{"formula": "Sr3Zn2O4Cl2", "sg": "I4/mmm", "xc": "DFT-r2SCAN", "magnetic moment [μB per atom]": 0.00}
{"formula": "La2Al12H", "sg": "Amm2", "case": "no spin", "xc": "DFT-r2SCAN", "density [g/cm³]": 3.60, "cohesive energy [eV/atom]": 3.75, "states at Fermi level [per eV per atom]": 0.478}
{"formula": "TbAlCH", "sg": "R-3m", "case": "(10-14) surface", "xc": "DFT-r2SCAN", "work function [eV]": 2.37}
{"formula": "Zr2ReOs", "sg": "Fm-3m", "xc": "DFT-r2SCAN", "formation energy [eV per atom]": -0.44}